Calculated properties

According to r2SCAN+rVV10//rev-vdW-DF2, the elementary step Si₃H₈* → SiH₃SiH₂SiH₂* + H* on the Ni/Si-terminated NiSi(111) surface precovered by 0.6 iPr-dad nm⁻² (1.54 nm² cell, iPr-dad: 1,4-diisopropyl-1,4-diazabutadiene) (remark: the same calculation in rev-vdW-DF2 missed its lab check on clean surfaces' barriers; an adsorbed state may be short-lived; getting through the layer probably has a higher barrier; no saddle, as the path falls straight to the products; the top lies below the separated reactants or products) has an E_max(proposed path) − E(adsorbed reactant) of -0.27 eV.
According to optB88-vdW//rev-vdW-DF2, the reaction Co(tmeda)Cl2* → Co(tmeda)Cl* + Cl* on Si-terminated CoSi2(111) precovered with 8.1 H per nm² (1.49 nm² cell, tmeda: tetramethylethylenediamine) (remark: the same calculation in rev-vdW-DF2 missed its lab check on clean surfaces' barriers; an adsorbed state may be short-lived; it may split as it lands; the layer has a lower arrangement that the search missed; the barrier may be far too high, as the path may not begin at the reactant's lowest pose; the barrier may be far too high, as the top wasn't joined to the reactant; no saddle, as the path falls straight to the products) has an E_max(proposed path) − E(adsorbed reactant) of 0.30 eV.
At the optB88-vdW//rev-vdW-DF2 level, iodine loss from adsorbed SiFI₃ (SiFI₃* → SiFI₂* + I*) on the Si/Ti-terminated C54-TiSi₂(131) slab with bulk axes a < b < c (remark: the same calculation in rev-vdW-DF2 missed its lab check; an adsorbate has partly split; close to its periodic image, so may depend on the cell's size; it probably has a faster way to split; no saddle, as the path falls straight to the products; the top lies below the separated reactants or products) shows an E_max(proposed path) − E(adsorbed reactant) of -0.04 eV.
At the r2SCAN+rVV10//rev-vdW-DF2 level, the reaction Al(CH3CH(CH2)CH3)2* → Al(CH3CH(CH2)CH3)* + CH3CH(CH2)CH3* on Al-terminated D023-ZrAl3(110) (remark: the same calculation in rev-vdW-DF2 missed its lab check; no saddle, as the path falls straight to the products; the top lies below the separated reactants or products) shows an E_max(proposed path) − E(adsorbed reactant) of -0.05 eV.
At the r2SCAN+rVV10//rev-vdW-DF2 level, the reaction MoH2Cp2* → MoH2(Cp)* + (Cp)* on Mo(111) (remark: the same calculation in rev-vdW-DF2 missed its lab check; an adsorbate's ring lies on the surface, and has nearly left its metal; the barrier may be far too high, as the path may not begin at the reactant's lowest pose; it probably has a faster way to split; no saddle, as the path falls straight to the products) shows an E_max(proposed path) − E(adsorbed reactant) of 1.34 eV.
At the optB88-vdW//rev-vdW-DF2 level, the reaction Ni(CO)3* → Ni(CO)2* + CO* on Ni(111) (remark: the same calculation in rev-vdW-DF2 missed its lab check; no saddle was found on the path) shows an E_max(proposed path) − E(adsorbed reactant) of 0.00 eV.
According to rev-vdW-DF2, breakdown of Ru(C₂H₄)Cl(CO)₃ already adsorbed on Al/Ru-terminated RuAl(110) into RuCl(CO)₃* and C₂H₄* (remark: this method missed its lab check; a ligand is bound by another atom than usual; no saddle was found on the path) has an E_max(proposed path) − E(adsorbed reactant) of 1.10 eV.
At the rev-vdW-DF2 level, the elementary step cyclo[CH(SiI)CHCHCHCH]* → cyclo[CH(Si)CHCHCHCH]* + I* on tetragonal MoSi₂(110) with mixed Mo/Si termination (remark: this method missed its lab check; no saddle, as the path falls straight to the products) shows an E_max(proposed path) − E(adsorbed reactant) of 0.32 eV.